At the SevenNet-l3i5 (machine-learned potential) level, tetragonal NbPd4 [I4/m] shows an elastic constant C44 of 79.06 GPa, a Poisson's ratio (Voigt–Reuss–Hill average) of 0.373, a vL (polycrystal) of 5.004 km s⁻¹, a S-wave velocity of the polycrystalline material of 2.248 km s⁻¹ and a Debye characteristic temperature from elastic data of 301.1 K.